At the optB88-vdW//r2SCAN+rVV10 level, the reaction [C4H9S]* + Ru(EtCp)2 → EtCp* + [C4H9S]Ru(EtCp) (Ru(EtCp)2 = bis(ethylcyclopentadienyl)ruthenium) at a full inhibitor layer of butanethiol (bound by BuSH → C4H9S* + ½ H2; 6.1 per nm²), less one molecule per cell, on bare Co(0001) (1.47 nm² cell) (remark: not checked against measurements; a structure isn't fully relaxed; an inhibitor lifts off the surface, over an unknown barrier; from a constrained structure, not a true saddle) shows a saddle-point energy relative to the isolated reactants of 2.96 eV and an activation barrier from the adsorbed state of 3.71 eV.